Calculated properties

compound  symmetry  case  method  remark  result
hexagonal Cu3 Ta4  P6/mmm  neutral Cu on the Ta site (Cu$_{Ta}$) (14-fold site), 28-atom supercell  PBEsol  -  density of states within about 0.4 eV of the Fermi energy 0.835 states/eV per atom
GaAlSe3  C2/m  sheet, 1 layer  HSE06+D3(BJ)  doubtful: it includes the strain energy of another functional's geometry  enthalpy of formation -0.66 eV per atom
tetragonal Cr1 Rh4 Ti5  P4/mmm  -  r2SCAN  -  density of states within about 0.2 eV of the Fermi energy 0.796 states/eV per atom
orthorhombic strontium peroxide (SrO$_{2}$)  Immm  -  r2SCAN  -  theoretical minimum direct band gap 2.810 eV
orthorhombic Ge1 Si2  Pmna  neutral Si monovacancy (V$_{Si}$) (next to 4 Si), 24-atom supercell  r2SCAN  -  mean outward NN displacement Δr around the defect -0.563 Å; largest host-atom relaxation distance 2.055 Å
TiMnO4  P2/c  -  PBEsol+U  not the ground state  net magnetization 0.50 μB/atom
tetragonal Cu1 Pt1 Zr4  P4/mmm  neutral Pt on the Zr site (Pt$_{Zr}$) (14-fold site), 24-atom supercell  r2SCAN  -  mean outward NN displacement Δr around the defect 0.038 Å; largest host-atom relaxation distance 0.356 Å
hexagonal ditantalum nitride  P$\bar{3}$1m  substitutional As impurity at the N site (As$_{N}$) (site 2 of 2), substituted fraction x = 1/9  rSCAN  -  density of states within about 0.4 eV of the Fermi energy 0.377 states/eV per atom
hexagonal Al6 Fe1 Si2  P$\bar{6}$2m  substitutional Ga impurity at the Si site (Ga$_{Si}$), substituted fraction x = 1/6  r2SCAN  -  a-axis lattice constant 6.685 Å; unit cell dimension c 3.538 Å; average nearest-neighbor distance at the 9-coordinate dopant site 2.714 Å; volume change per atom 0.529 %
trigonal Ca2 Mg1 O3  P$\bar{3}$m1  -  HSE06  -  theoretical energy gap 5.74 eV
tetragonal P1 S1 U1  P4/nmm  substitutional Cl impurity at the S site (Cl$_{S}$), substituted fraction x = 1/8  LDA  -  density of states within about 0.4 eV of the Fermi energy 1.716 states/eV per atom; spin polarisation of the electronic states near the Fermi level 48.45 %; M$_{tot}$ per cell 14.75 Bohr magnetons; highest spin magnetic moment among all atomic sites 1.541 Bohr magnetons
tetragonal Al3 B2 Fe4  P4/mmm  substitutional Zn impurity at the Al site (Zn$_{Al}$) (next to 2 Al, 4 B and 8 Fe), substituted fraction x = 1/12  r2SCAN  -  density of states within about 0.4 eV of the Fermi energy 0.535 states/eV per atom